Calculated properties

With HSE06 ΔSCF on r²SCAN+rVV10 geometries, we obtain for a Cl atom (in BCl2; bonded to B; one of 2 alike) of the adsorbed product of the step Si-H* + BCl3 → Si-BCl2* + HCl on silicon (100) surface in the 2×1 reconstruction with one hydrogen atom bonded to each dimer atom (coverage 0.85 per nm²) (remark: its lab check passed, but had no case like this; the product may have lower forms) a binding energy E_b of the chlorine 2p3/2 level with respect to the vacuum level of the surface without adsorbates (calibrated to one measured line) of 204.74 eV.